Ga₃AlAs₃Sb (Cm) was studied in DFT-HSE06, where its median energy of optical excitations equals 4.580 eV.